Within ωB97X-D3(BJ), gaseous SnCl3(SMe)⁻ (doublet, anion of: trichloro(methanethiolato)tin) is found to have a largest Cl–Sn–S bond angle of 101 °.